Q: What does r²SCAN give for CdZnIn4O8 (space group F-43m) (+1.5% uniaxial strain along [001], other dimensions held)?
A: The mean electron mass is 0.20 electron masses.